Computed values

* Co at the Ru(0001)/β-Si₃N₄(0001) coincidence interface, minimum-energy site, areal solute density 1/1.58 nm⁻², commensurate 25:3 surface cells, θ = 30°, ε(Si₃N₄) = 2.6%, 2.6%: r²SCAN (remark: an idealized interface, with no sites tried inside the Si3N4) d_min(Co-Si) at the Co solute 2.21 Å, d_min(Co-Ru) at the Co solute 2.46 Å, d_min(Co-N) at the Co solute 3.03 Å, Bader charge on the Co solute atom -0.20 e, Hirshfeld-projected local moment on the Co impurity atom 0.76 Bohr magnetons, Voronoi cell volume of the Co solute 12.6 Å^3
* Co on the Si site at the (112)[11̄0] symmetric tilt grain boundary in C11b MoSi₂, optimal segregation site, A = 0.82 nm² per solute atom: r²SCAN d_min(Co-Si) at the Co solute 2.20 Å, d_min(Co-Mo) at the Co solute 2.54 Å, Bader charge on the Co solute atom -0.45 e, Hirshfeld-projected local moment on the Co impurity atom 1.30 Bohr magnetons, Voronoi cell volume of the Co solute 13.9 Å^3